Computed values

tetragonal CeOsPN in P4/nmm was studied in r²SCAN, where its energy of the lowest non-ferromagnetic order relative to the ferromagnetic state equals -11 meV per magnetic atom.